First-principles data

## β-Ir2NdSi2
DFT (r2SCAN) results
remark: 4f moments left out
magnetic moment per atom: 0.00 μ_B/atom

## silver orthosilicate (Ag4SiO4) (P4_2/n)
DFT (r2SCAN) results
remark: no self-trapped carrier was found
self-trapping energy EST of a hole: 0.00 eV

## TiYLaLiO5Cl (P4/nmm)
r2SCAN+rVV10 results
formation enthalpy: -3.34 eV/atom

## Ac2MgSiN4 (I-4)
r2SCAN+rVV10 results
formation enthalpy: -1.23 eV/atom

## tricopper arsenide (Cu3As) (P6_3/mmc), (11-20) face
r2SCAN+rVV10 results
remark: perhaps lowered by a distortion
surface energy: 1.08 J/m2

## TaCuTl2Te4 (C2/c)
r2SCAN+rVV10 results
calculated band gap Eg: 0.95 eV

## SRO (SrRuO3) (C222_1)
DFT (r2SCAN) results
density: 6.21 g/cm^3
E_compound − E_competing phases: 27 meV per atom
atomisation energy per atom: 5.35 eV/atom
density of states at the Fermi level: 0.32 per eV per atom
experiment: SrRuO3 (orthorhombic, Pnma): density = 6.484 g/cm³

## NaNiSn (Pnma)
OFR2 results
density: 5.84 g/cm^3
density of states at the Fermi level: 0.42 per eV per atom

## CuAg2SbS4 (I-42m), H in an interstitial position
the study of a defect (r2SCAN, against HSE06's band edges) results
ΔHf of the defect at EF = E_VBM + Eg/2 in its most favorable growth limit: 0.94 eV

## PdGeSb (P2_13)
DFT (r2SCAN) results
magnetic moment per atom: 0.00 μ_B/atom

## TlFeCO6Se (R3)
r2SCAN+U+rVV10 results
density: 5.40 g/cm^3
E_compound − E_competing phases: 22 meV per atom

## LuYO3 (P63/mmc)
DFT (r2SCAN) results
bulk modulus B: 152 GPa

## Co3B (I-4), (110) surface
RPBE results
ΔE_ads of undissociated H2O at the RPBE level: -0.33 eV

## (111)-oriented In4GeS4 surface (Pa-3)
DFT (r2SCAN) results
surface energy: 0.58 J/m2

## BeZnS2 (Pmc2_1)
r2SCAN, averaged at 300 K, over all directions results
direction-averaged hole mass: 0.77 m0

## Mg13Cd4In2Te18 (Pmm2), (100) surface
DFT (r2SCAN) results
surface energy: 0.22 J/m2

## HgBa2RaNa2As2S2 (P-3m1)
DFT (r2SCAN) results
formation enthalpy: -1.38 eV/atom

## Al2GaZn4Li3Si10S10 (C2/m)
r2SCAN+rVV10 results
elastic shear modulus: 34 GPa
Young's modulus (Y): 88 GPa

## AgBi8Sc7(BO3)16 (P-1)
r2SCANh results
calculated Eg^SOC: 1.51 eV
density: 5.53 g/cm^3

## Ca8Ni15SiO24(O2)8 (Pm)
r2SCANh results
calculated band gap Eg: 1.25 eV

## Zr12CsSi12Te7Se5I (Amm2)
r2SCAN+rVV10 results
density: 5.83 g/cm^3
E_compound − E_competing phases: 22 meV per atom
atomisation energy per atom: 5.35 eV/atom
density of states at the Fermi level: 0.16 per eV per atom

## Ge2TeSe (P2/m)
DFT (r2SCAN) results
formation enthalpy: -0.14 eV/atom

## K2HfO3 (Cmcm)
DFT (r2SCAN) results
formation enthalpy: -2.72 eV/atom

## Sr2AgGe3P6O24 (P1)
r2SCANh results
formation enthalpy: -2.31 eV/atom